Simulation summary

Task: estimate the optB88-vdW result for Bi on the In site in L12 InPt3 (sublattice concentration 1/8) (remark: doubtful: it includes the strain energy of another functional's geometry).
Answer: substitution energy E_sub 1.0 eV

Task: estimate the PET-OMAD-S (machine-learned potential) result for Cd on the Au site in SnAu2Ba [R-3m] (sublattice concentration 1/16).
Answer: substitution energy E_sub 0.4 eV

Task: estimate the DFT (PBEsol) result for Al substituting for Nb in NbS [P3m1] (1 in 18).
Answer: substitution energy E_sub 1.7 eV

Q: What does DFT (PBEsol) give for W on the Mo site (8-fold site) in a sheet of MoSTe (sublattice concentration 1/12)?
A: The substitution energy E_sub is 0.4 eV.

Task: estimate the DFT (r2SCAN) result for Bi on the Sb site (site 1 of 2) in In7P2As2Sb3 [I-4m2] (sublattice concentration 1/6).
Answer: substitution energy E_sub 0.4 eV

Q: What does PET-MAD-S 1.6 (machine-learned potential) give for P on the Bi site in Y4GeBiSe2 [P2/m] (sublattice concentration 1/4)?
A: The substitution energy E_sub is -1.8 eV.

Q: What does DFT (LDA) give for I on the Te site (4-fold site) in Sc4GeTe4 [C2/m] (sublattice concentration 1/24) (remark: doubtful: it includes the strain energy of another functional's geometry)?
A: The substitution energy E_sub is -0.8 eV.

Q: What does hybrid DFT (HSE06) give for S substituting for As in In3AlAsSb3 [Amm2] (1 in 4)?
A: The substitution energy E_sub is 0.3 eV.

Task: estimate the DFT (LDA) result for In on the Sn site in SnSb4Se7 [P21/m] (sublattice concentration 1/4).
Answer: substitution energy E_sub 0.3 eV

Q: What does PET-OMat-S (machine-learned potential) give for Au on the Ni site in Ni4YCaSi4 [Cmmm] (sublattice concentration 1/12)?
A: The substitution energy E_sub is 0.7 eV.

Q: What does r2SCAN+SOC give for N on the S site (site 2 of 3) in enargite Cu3AsS4 (sublattice concentration 1/16) (remark: doubtful: it includes the strain energy of another functional's geometry)?
A: The substitution energy E_sub is 1.9 eV.

Q: What does DFT (r2SCAN) give for Se on the P site in CdGePAs [Cc] (sublattice concentration 1/8)?
A: The substitution energy E_sub is 0.3 eV.

Task: estimate the SevenNet-l3i5 (machine-learned potential) result for Na on the Sr site in double perovskite strontium aluminum tantalate (sublattice concentration 1/8).
Answer: substitution energy E_sub 4.0 eV

Q: What does DFT (LDA) give for Ga on the N site in copper(I) tetracyanoborate (CuBC4N4) [P-43m] (sublattice concentration 1/16) (remark: doubtful: it includes the strain energy of another functional's geometry)?
A: The substitution energy E_sub is 5.0 eV.

Q: What does hybrid DFT (HSE06) give for Y substituting for La in SrLaIr [P3m1] (1 in 9)?
A: The substitution energy E_sub is 0.2 eV.

Task: estimate the SG4 result for Cu on the Ta site (site 2 of 2) in IrTa [Pmma] (sublattice concentration 1/12) (remark: doubtful: it includes the strain energy of another functional's geometry).
Answer: substitution energy E_sub 1.2 eV